{"compound": "NaLi3MoO5", "space_group": "P-1", "method": "GLLB-SC", "calculated Eg,dir − Eg (GLLB-SC) [eV]": 0.02}